## SrMgZn2Si2 (space group C2/m)
r2SCAN results
volume: 20.2 Å³ per atom

## Pt<sub>5</sub>NiGe<sub>3</sub> (space group Amm2), (010) surface, 5.8 Å thick film
HISS results
work function: 5.14 eV

## Ga<sub>3</sub>AlN<sub>2</sub>As<sub>2</sub> (space group Cm), (010) surface, 8.9 Å thick film
PBEsol results
calculated smallest direct gap: 0.364 eV

## Cs2UI4Br2 (space group I4/mmm)
HSE06 results
largest spin moment on one atom: 1.952 μB

## Ac<sub>2</sub>CoCuO<sub>6</sub> (space group C2/m)
PBEsol results
density of states within about 0.4 eV of the Fermi level: 0.586 states/eV per atom
spin polarisation near the Fermi level: -62.23 %
largest spin moment on one atom: 1.038 μB

## Ta<sub>2</sub>RhC (space group R-3m), Mo<sub>Ta</sub>, 1 out of 14
HSE06 results
substitution energy: 1.17 eV

## HfPd<sub>3</sub>Ga<sub>2</sub> (space group P-3m1)
r²SCAN+SOC results
density of states within about 0.4 eV of the Fermi level: 0.423 states/eV per atom

## Ca<sub>2</sub>Bi<sub>2</sub>O<sub>7</sub> (space group Imma), Sb<sub>Bi</sub> (site 1 of 2), 1 out of 8
PBEsol results
calculated widest gap near the Fermi level: 0.564 eV
calculated gap between filled and empty levels: 0.564 eV

## CoRu<sub>3</sub>Ag<sub>6</sub>Cu<sub>6</sub> (space group Pm)
HSE06 results
density of states within about 0.4 eV of the Fermi level: 0.355 states/eV per atom
spin polarisation near the Fermi level: -22.32 %
largest spin moment on one atom: 2.240 μB

## LaY<sub>3</sub>Sn<sub>4</sub> (space group Cm)
r²SCAN+SOC results
formation energy: -0.87 eV per atom

## Sb<sub>2</sub>Se<sub>2</sub>Te (space group R-3m), Pt<sub>Sb</sub>, 1 out of 26
PBE0 results
net spin moment of the cell: 1 μB
largest spin moment on one atom: 0.318 μB

## IrSiTe (space group P21/c)
PET-OMat-S (machine-learned potential) results
remark: without LO-TO splitting
highest zone-center phonon frequency: 471 cm⁻¹

## CaPtAs (space group P-6m2)
PBEsol results
volume: 21.0 Å³ per atom

## Sc2ZnVO6 (space group P1), neutral Sc vacancy (site 1 of 2), 30-atom cell, from the pure elements
r2SCAN results
formation energy: 7.51 eV

## CdHg<sub>3</sub>S<sub>2</sub>Se<sub>2</sub> (space group Amm2)
PET-MAD-S 1.6 (machine-learned potential) results
bulk modulus: 50 GPa

## VSn (space group I4/mmm), (001) surface, 22.3 Å film
BLYP results
calculated band gap: 0.00 eV

## Sr14CaMg (space group P4/mmm), neutral Mg-on-Sr antisite (site 3 of 5), 32-atom cell, from the pure elements
r2SCAN results
formation energy: 0.16 eV

## CaTlSbCl<sub>6</sub> (space group P312), Kr<sub>i</sub><sup>×</sup>, supercell of 27 atoms
DD-RSH-CAM results
calculated widest gap near the Fermi level: 5.163 eV
calculated gap between filled and empty levels: 5.163 eV

## CaMgAuIn (space group C2/m), (110) surface, 12.4 Å thick film
r2SCAN results
work function: 3.89 eV

## Ta<sub>2</sub>Nb<sub>6</sub>AsP<sub>7</sub> (space group Pm), V<sub>P</sub><sup>×</sup> (site 2 of 7), 32-atom supercell, referenced to the pure elements
SevenNet-0 (machine-learned potential) results
formation energy: 2.87 eV

## MgVO<sub>3</sub> (space group Cmcm)
LDA results
calculated band gap: 0.67 eV

## MgPtAgGa (space group F-43m), (110) surface, 11.1 Å thick film
PET-OMAD-S (machine-learned potential) results
surface energy: 0.89 J/m²

## Cu<sub>6</sub>SnO<sub>8</sub> (space group Fm-3m), V<sub>O</sub><sup>×</sup>, 30-atom supercell, referenced to the pure elements
PBEsol+D3(BJ) results
remark: doubtful: it includes the strain energy of another functional's geometry
formation energy: 2.45 eV

## In<sub>3</sub>AlAs<sub>4</sub> (space group P3m1), (11-20) surface, 10.5 Å thick film
r²SCAN+rVV10 results
electron affinity: 3.96 eV